Computed values

crystal & space group & case & functional & remark & result \\
\hline
orthorhombic LaInO3 & Pnma & uniaxial strain ε = -1.5% along [010] & PBE & - & maximum first-shell bond length around oxygen 2.498 angstrom; average Poisson strain 0.472 % \\
HfVTi2O8 & Cmmm & - & PBEsol & - & maximum first-shell bond length around oxygen 2.062 angstrom \\
TaNbO5 & Pmn2_1 & - & PBEsol & - & maximum first-shell bond length around oxygen 2.217 angstrom \\
TiSi2O6 & C222 & 6 GPa & PBE & - & maximum first-shell bond length around oxygen 1.794 angstrom; relative change in volume ΔV/V_0 -5.248 % \\
o-HfO2 & Pca2_1 & (001) biaxial strain, ε = +1.5% & PBE & - & maximum first-shell bond length around oxygen 2.339 angstrom; lattice strain perpendicular to the (001) planes -0.763 % \\
LuScTa2O8 & C2 & -1% biaxial strain in the (001) plane & PBE & - & maximum first-shell bond length around oxygen 1.971 angstrom; lattice strain perpendicular to the (001) planes 0.936 % \\
CrVO4 & Cmmm & uniaxial strain ε = -3% along [001] & PBE & - & maximum first-shell bond length around oxygen 1.955 angstrom; average Poisson strain 0.918 % \\
monoclinic ZrO2 & P21/c & -1% biaxial strain in the (010) plane & PBE & - & maximum first-shell bond length around oxygen 2.282 angstrom; lattice strain perpendicular to the (010) planes 0.831 % \\
CuWO4 & P-1 & uniaxial strain ε = +0.5% along [010] & PBE & - & maximum first-shell bond length around oxygen 2.040 angstrom; average Poisson strain -0.199 % \\
Sn3GeO8 & P2 & +2% uniaxial strain along [010] & PBEsol & - & maximum first-shell bond length around oxygen 2.171 angstrom; average Poisson strain -0.622 % \\
TaNbO4 & Cmmm & - & PBEsol & - & maximum first-shell bond length around oxygen 2.073 angstrom \\
AuCu3O8 & Amm2 & 2 GPa & PBE+D3(BJ) & - & maximum first-shell bond length around oxygen 2.043 angstrom; relative change in volume ΔV/V_0 -4.026 % \\
Bi2WO6 & Cmce & uniaxial strain ε = -1% along [001] & PBEsol & - & maximum first-shell bond length around oxygen 2.361 angstrom; average Poisson strain 0.419 % \\
AuO2 & Cmcm & - & PBE+D3(BJ) & - & maximum first-shell bond length around oxygen 1.988 angstrom \\
Mn3OF5 & P-1 & (001) biaxial strain, ε = +4.5% & PBEsol & not the ground state & maximum first-shell bond length around oxygen 1.976 angstrom; lattice strain perpendicular to the (001) planes -3.878 % \\
brookite TiO2 & Pbca & - & PBEsol & - & maximum first-shell bond length around oxygen 2.056 angstrom \\
ScTaO4 & P2_1 & uniaxial strain ε = -0.5% along [100] & PBE & - & maximum first-shell bond length around oxygen 2.242 angstrom; average Poisson strain 0.134 % \\
LiCo2O4 & P2/m & uniaxial strain ε = -0.75% along [010] & PBE & - & maximum first-shell bond length around oxygen 2.132 angstrom; average Poisson strain 0.209 % \\
NbTi3O8 & Pmm2 & (100) biaxial strain, ε = +4.5% & r2SCAN & - & maximum first-shell bond length around oxygen 2.144 angstrom; lattice strain perpendicular to the (100) planes -3.250 % \\
GeSiO4 & P21212 & +2.4% biaxial strain in the (100) plane & PBEsol & - & maximum first-shell bond length around oxygen 1.953 angstrom; lattice strain perpendicular to the (100) planes -1.811 % \\
MgLa2TiO6 & P2_1/c & uniaxial strain ε = +1% along [100] & PBE & - & maximum first-shell bond length around oxygen 2.109 angstrom; average Poisson strain -0.309 % \\
ordered Hf0.25Zr0.5Ti0.25O2 & C222 & (001) biaxial strain, ε = +1.2% & PBEsol & - & maximum first-shell bond length around oxygen 2.178 angstrom; lattice strain perpendicular to the (001) planes -1.485 % \\
Sr2PdO3 & Immm & +2% uniaxial strain along [001] & r2SCAN & - & maximum first-shell bond length around oxygen 2.075 angstrom; average Poisson strain -0.447 % \\
Bi2O3 & Fdd2 & +1% biaxial strain in the (010) plane & PBEsol & - & maximum first-shell bond length around oxygen 2.267 angstrom; lattice strain perpendicular to the (010) planes -0.774 % \\